{"formula": "CrB-type CaSi", "xc": "DFT-PBEsol", "longest distance from Ca to its first shell of neighbours [Å]": 3.863}